crystal & space group & theory & reflectance at 450 nm [%] & reflectance at 550 nm [%] & reflectance at 633 nm [%] & reflectance at 650 nm [%] \\
\hline
Sr2Cu3ZnGe4 & P-4m2 & r2SCAN & 38 & 40 & 53 & 57 \\
MgCo2Sn4 & R-3m & r2SCAN & 47 & 47 & 47 & 48 \\
tetragonal RhCrTaTi & No. 99 & r2SCAN & 52 & 60 & 59 & 58 \\
orthorhombic PdZrSb & No. 62 & r2SCAN & 47 & 47 & 47 & 47 \\
tetragonal Au₄Pt₂Sr & No. 139 & r2SCAN & 48 & 52 & 59 & 59 \\
cubic Co₄ZrY & No. 216 & r2SCAN & 61 & 61 & 59 & 59 \\
cubic GaIrSc₂ & No. 225 & r2SCAN & 39 & 29 & 42 & 46 \\
orthorhombic AgY₄Se₃ & No. 65 & r2SCAN & 31 & 45 & 46 & 45 \\
LaYRhZn & F-43m & r2SCAN & 45 & 39 & 42 & 45 \\
tetragonal Pd₅FeMn₂ & No. 139 & r2SCAN & 60 & 61 & 61 & 60 \\
CaIrGe & Pnma & r2SCAN & 38 & 47 & 47 & 47 \\
trigonal UHg₃F₆ & No. 162 & r2SCAN+rVV10 & 60 & 63 & 65 & 65 \\
rhombohedral Hf₄C₂S & No. 166 & r2SCAN & 35 & 43 & 51 & 53 \\
trigonal Zn₂Pt₃Hf & No. 164 & r2SCAN & 37 & 48 & 63 & 64 \\
hexagonal Os₂Nd & No. 194 & r2SCAN & 58 & 60 & 65 & 64 \\
orthorhombic AuAg₃ & No. 59 & r2SCAN & 70 & 89 & 91 & 91 \\
tetragonal Ti₃Er₂Si₄ & No. 92 & r2SCAN & 44 & 47 & 47 & 47 \\
triclinic Cu₅Pt₂Pd₂ & No. 2 & r2SCAN & 57 & 62 & 65 & 65 \\
orthorhombic In₃Mg₅ & No. 69 & r2SCAN & 84 & 86 & 84 & 83 \\
monoclinic In₂Hf₅ & No. 12 & r2SCAN & 50 & 51 & 53 & 54 \\
tetragonal AlZn₂CaSi & No. 119 & r2SCAN & 61 & 60 & 51 & 49 \\
monoclinic AlNi₂Mg₃La₂ & No. 8 & r2SCAN & 59 & 59 & 59 & 59 \\
orthorhombic SnZn₆Ag₆ & No. 71 & r2SCAN & 75 & 76 & 76 & 76 \\
Ca2MgPt7P3 & I-4m2 & r2SCAN & 50 & 54 & 61 & 62 \\